Calculated properties

Formula  Symmetry  Case  Theory  Result  experimental value
Th3Pd2Ge4  C2/m  (40-1) surface  DFT-r2SCAN  surface energy 1.20 J/m^2  -
RbNaS  P4/nmm  -  DFT-r2SCAN  magnetization M 0.00 Bohr magnetons per atom  -
Ba<sub>2</sub>SrO<sub>3</sub>  Immm  (101) face  DFT-r2SCAN  surface energy 0.63 J/m^2  -
Ba2SnSe3F2  Pnma  -  r2SCAN+rVV10  B<sub>0</sub> 43 GPa  -
LiCaNiH<sub>6</sub>  F-43m  -  DFT-r2SCAN  density 2.42 g/cm³; ΔE vs. competing phases 25 meV/atom; atomization energy per atom 2.86 eV atom⁻¹; density of states at the Fermi level 0.16 per eV per atom  -
L21 Pd<sub>2</sub>TiAl  -  -  DFT-r2SCAN  magnetization M 0.00 Bohr magnetons per atom  -
GePN3  Cc  -  DFT-r2SCAN  V/N 12.0 Å³ per atom  -
ordered MgSn<sub>0.5</sub>Si<sub>0.5</sub>P<sub>2</sub>  I-4  -  DFT-r2SCAN  formation enthalpy -0.47 eV atom⁻¹  -
NaCrF<sub>4</sub>  P2<sub>1</sub>/c  (100) face  r2SCAN+U  surface energy 0.29 J/m^2  -
wurtzite GaAs  P6<sub>3</sub>mc  -  DFT-HSE06  calculated min. direct gap 1.35 eV; calculated E<sub>g</sub> (with SOC) 1.23 eV  GaAs (F-43m): band gap 1.43 eV (bulk); GaAs (zincblende, F-43m): band gap 1.43 eV
Fe<sub>5</sub>Co<sub>3</sub>  Im-3m  -  DFT-r2SCAN  B<sub>0</sub> 207 GPa  -
D019 Fe<sub>3</sub>Sn  -  -  r2SCAN+DMFT at 600 K with a fixed double counting, paramagnetic  calculated paramagnetic-phase band gap from dynamical mean-field theory 0.0 eV; maximum DMFT instantaneous local moment √⟨m_z²⟩ 2.35 μB; largest dynamically screened local magnetic moment along a single axis in the paramagnetic phase (DMFT) 1.80 μB  -